* PSSb2Sc4 [Cmmm, No. 65]: r2SCAN shear sound speed (polycrystalline) 3.337 km/s, Debye temperature (elastic) 392.4 K
* TaTiW4 [Cmmm, No. 65]: r2SCAN unit-cell parameter a 4.487 angstrom, unit-cell parameter b 9.655 angstrom, cell parameter along the c axis 4.487 angstrom
* AlMg4Pt5 [P4/mmm, No. 123], (101) facet, 8.6 Å film: PBEsol surface energy per unit area 1.91 J/m^2
* InPd2Th2 [P4/mbm, No. 127], (100) facet, 3.9 Å film: r2SCAN WF 3.20 eV
* HfTiCr4 [F-43m]: r2SCAN+rVV10 electronic DOS in a window of about ±0.4 eV centered on the Fermi energy 0.617 states/eV per atom
* Al2LaRh [Cmcm, No. 63], (001) facet, 10.9 Å film: r2SCAN mean NN distance 2.579 angstrom, geometric slab thickness excluding atomic radii 9.730 angstrom, min. internuclear distance 2.482 angstrom
* Ti3AgCu4 [Pmm2], neutral Ti vacancy (next to 8 Cu and 4 Ti), 32-atom cell: r2SCAN electronic DOS in a window of about ±0.4 eV centered on the Fermi energy 0.802 states/eV per atom
* CoIn6 [P4/mmm, No. 123], neutral vacant In site (site 3 of 3), 28-atom cell, In-rich: BEEF-vdW (remark: doubtful: it includes the strain energy of another functional's geometry) formation enthalpy 0.04 eV
* rock-salt NbC [Fm-3m], N substituting for C, 6.25% N: PBEsol electronic DOS in a window of about ±0.4 eV centered on the Fermi energy 0.354 states/eV per atom
* AgS4Zr2 [I41/amd, No. 141], substitutional Hf impurity at the Zr site, 1 in 8: PET-MAD-S 1.6 (machine-learned potential) energy of substitution 0.09 eV
* O4SnZr [C2/c, No. 15], (001) facet, 3.8 Å film: HISS computed band gap 5.10 eV
* Bi2Ga2Hf3Pt4Zr [C2, No. 5]: r2SCAN m_h* (harmonic average over directions) 0.365 m₀, ΔH_mix relative to Zr2Pt2GaBi (I-42d) and Hf2Pt2GaBi (I-42d) -0.304 meV per atom
* SnGe5Se3Te3 [Cm], In substituting for Ge (site 2 of 5), 6.67% In: r2SCAN unit-cell parameter a 14.81 angstrom, unit-cell parameter b 4.115 angstrom, cell parameter along the c axis 12.10 angstrom, average nearest-neighbor distance at the 3-coordinate dopant site 2.852 angstrom, volume change per atom 0.620 %
* AlPSSi [P3m1, No. 156], nanosheet, 3 layers: r2SCAN+D3(BJ)-ATM (remark: doubtful) ionization potential 6.42 eV
* Ag3Sn [I4/mmm, No. 139], (100) facet, 6.3 Å film: PBEsol electronic DOS in a window of about ±0.2 eV centered on the Fermi energy 0.418 states/eV per atom
* cubic BaNbO3, substitutional Gd impurity at the Ba site, 1 in 8: PBEsol (remark: doubtful) energy of substitution 1.23 eV